First-principles data

crystal; symmetry; system; functional; remark; result
LaHfO3F; Cc; (010) surface, against: GaN; r²SCAN; -; "VBM depth below vacuum (semi-local functional) 7.05 eV; semilocal EA 1.85 eV"
Zn9O8(OH)F; P21; (001) surface; r2SCAN+rVV10; -; "VBM depth below vacuum (semi-local functional) 7.66 eV; semilocal EA 6.38 eV"
Tm4MgC2S2Br2 (0001); P-3m1, trigonal; against: TiO2; r2SCAN+rVV10; 4f levels left out; "VBM depth below vacuum (semi-local functional) 5.76 eV; semilocal EA 4.81 eV"
HfNF (100); Pmmn, orthorhombic; atoms: as cut; r2SCAN+rVV10; -; "VBM depth below vacuum (semi-local functional) 4.24 eV; semilocal EA 1.55 eV"
LaNbO4 (001); I41/a, tetragonal; atoms: as cut, against: InP; r²SCAN; -; "VBM depth below vacuum (semi-local functional) 7.71 eV; semilocal EA 3.03 eV; semilocal CBO vs. InP 1.30 eV; hole barrier ΔEv from InP with a semi-local functional 2.34 eV; limiting barrier height for carriers from InP without a hybrid functional 1.30 eV"
CaLaNiTaO6 (102); P21, monoclinic; against: GaAs; r2SCAN+U; about 1.3 eV more on a face of like energy; "VBM depth below vacuum (semi-local functional) 5.29 eV; semilocal EA 1.13 eV"
NiAlF7 (001); P21, monoclinic; -; r2SCAN+rVV10; -; "VBM depth below vacuum (semi-local functional) 10.61 eV; semilocal EA 10.20 eV"
Bi2O(SeO3)(SeO4); P21/c, monoclinic; (001) facet; r2SCAN+rVV10; -; "VBM depth below vacuum (semi-local functional) 8.81 eV; semilocal EA 5.43 eV"
AlOF (001); Pnma, orthorhombic; atoms: as cut; r2SCAN+rVV10; -; "VBM depth below vacuum (semi-local functional) 5.54 eV; semilocal EA -0.60 eV"
Al4CO4 (010); Cmc21, orthorhombic; -; r2SCAN+rVV10; -; "VBM depth below vacuum (semi-local functional) 7.51 eV; semilocal EA 3.25 eV"
SrHo2Te4; Pnma; (100) surface, against: TiO2; r2SCAN+rVV10; 4f levels left out; "VBM depth below vacuum (semi-local functional) 4.48 eV; semilocal EA 3.41 eV"
K3Ba2TaO6 (131); C2/m, monoclinic; -; r2SCAN+rVV10; -; "VBM depth below vacuum (semi-local functional) 3.45 eV; semilocal EA 0.01 eV"
Cs5HI4 (121); P4/m, tetragonal; against: Si; r2SCAN+rVV10; "about 0.6 eV less on a face of like energy; the crystal distorts in a learned potential"; "VBM depth below vacuum (semi-local functional) 4.16 eV; semilocal EA 0.68 eV"
LiMg2(OH)2F3 (0001); P3m1, trigonal; against: CdTe; r2SCAN+rVV10; -; "VBM depth below vacuum (semi-local functional) 5.02 eV; semilocal EA 0.43 eV"
Na2SrTeI2 (001); Pmmn, orthorhombic; against: InP; r2SCAN+rVV10; -; "VBM depth below vacuum (semi-local functional) 4.87 eV; semilocal EA 1.95 eV"
BiInF6; R-3; (01-12) surface; r2SCAN+rVV10; -; "VBM depth below vacuum (semi-local functional) 7.80 eV; semilocal EA 3.02 eV"
Rb2CuAlAs2 (010); Ibam, orthorhombic; -; r2SCAN+rVV10; -; "VBM depth below vacuum (semi-local functional) 1.59 eV; semilocal EA 0.76 eV"
Ag2Nb3O7F3 (100); P21, monoclinic; -; r²SCAN; -; "VBM depth below vacuum (semi-local functional) 8.31 eV; semilocal EA 6.25 eV"
Bi5InO6(NO3)4F2 (001); P2, monoclinic; -; r2SCAN+rVV10; -; "VBM depth below vacuum (semi-local functional) 8.42 eV; semilocal EA 5.49 eV"
Li2CdSnS4 (001); C2, monoclinic; -; r2SCAN+rVV10; -; "VBM depth below vacuum (semi-local functional) 6.94 eV; semilocal EA 4.72 eV"
NiMoO4 (010); P2/c, monoclinic; -; r2SCAN+U+rVV10; -; "VBM depth below vacuum (semi-local functional) 8.15 eV; semilocal EA 5.27 eV"
GeAsS3F (001); C2/m, monoclinic; -; r2SCAN+rVV10; about 2.6 eV less on a face of like energy; "VBM depth below vacuum (semi-local functional) 7.86 eV; semilocal EA 5.47 eV"
Y2HgSe2S2 (01-11); P-3m1, trigonal; -; r2SCAN+rVV10; about 0.6 eV more on a face of like energy; "VBM depth below vacuum (semi-local functional) 5.92 eV; semilocal EA 3.86 eV"
La2MgSiN4 (001); P21/m, monoclinic; -; r2SCAN+rVV10; -; "VBM depth below vacuum (semi-local functional) 2.96 eV; semilocal EA 1.60 eV"